{"compound": "the reaction BHBr* → BH* + Br* on Mo(110)", "method": "optB88-vdW//rev-vdW-DF2", "remark": "the same calculation in rev-vdW-DF2 missed its lab check", "ETS − EIS, with the adsorbed reactant as initial state [eV]": 0.12}
{"compound": "reaction Al(acac)(CH3)* → Al(acac)* + CH3* on Ru(0001)", "system": "acac: acetylacetonate", "method": "RPBE//rev-vdW-DF2", "ETS − EIS, with the adsorbed reactant as initial state [eV]": 0.87}
{"compound": "reaction HCOOH* → CHOH* + O* on Rh(211) precovered with 1.7 hfac per nm²", "system": "1.78 nm² cell, hfac: hexafluoroacetylacetonate", "method": "optB88-vdW//rev-vdW-DF2", "remark": "the same calculation in rev-vdW-DF2 missed its lab check on clean surfaces' barriers; the search may have missed a lower arrangement of the layer", "ETS − EIS, with the adsorbed reactant as initial state [eV]": 1.16, "reverse barrier referenced to the products adsorbed separately [eV]": 0.99}
{"compound": "*CH₃C(N)CHO → *CH₃C(CH)N + *O over Cu(111)", "method": "optB88-vdW//rev-vdW-DF2", "remark": "the same calculation in rev-vdW-DF2 missed its lab check", "ETS − EIS, with the adsorbed reactant as initial state [eV]": 2.08}